At the HISS level, La$_{2}$RuAgC (space group No. 123) shows a density of states within about 0.2 eV of the Fermi energy of 0.394 states/eV per atom. At the r2SCAN meta-GGA level, ScZr$_{4}$Cd (space group No. 65) (lattice fixed to that of ScZr$_{4}$In) shows a density of states within about 0.2 eV of the Fermi energy of 1.213 states/eV per atom. At the r²SCAN+rVV10 level, AlNiCu4 (space group P4/mmm) shows a density of states within about 0.2 eV of the Fermi energy of 0.409 states/eV per atom. According to AM05, Mn$_{2}$AlGe (space group No. 107) (lattice fixed to that of Mn$_{2}$GaGe) (remark: doubtful: the result may owe much to the strain of another method's geometry) has a density of states within about 0.2 eV of the Fermi energy of 0.836 states/eV per atom and an avg. Fermi velocity v$_{F}$ of 1.592 10⁵ m/s. At the HSE06 hybrid DFT level, TiNi$_{5}$ (space group No. 65) (-1% uniaxial strain parallel to [001]) shows a density of states within about 0.2 eV of the Fermi energy of 0.465 states/eV per atom, a strain energy E$_{s}$ of 0.610 meV/atom and a uniaxial stress σ (positive in tension) of -1.688 GPa. According to HSE06 hybrid DFT, NiCuIn$_{4}$ (space group No. 123) (lattice fixed to that of NiAgIn$_{4}$) has a density of states within about 0.2 eV of the Fermi energy of 0.330 states/eV per atom. At the AM05 level, dinickel silicide (space group No. 189) shows a density of states within about 0.2 eV of the Fermi energy of 0.359 states/eV per atom. At the r2SCAN meta-GGA level, ordered Nb$_{2}$W$_{0.5}$Mo$_{0.5}$ (space group No. 164) shows a density of states within about 0.2 eV of the Fermi energy of 0.944 states/eV per atom, an isotropically averaged Drude plasma energy of 7.546 eV, an intraband plasma energy for polarisation parallel to the basal plane of 7.542 eV, an unscreened plasma frequency along c of 7.553 eV, a product of resistivity and electron mean free path, averaged over directions of 6.117 10⁻¹⁶ Ω m² and a ρλ figure of merit for basal-plane transport of 6.144 10⁻¹⁶ Ω m².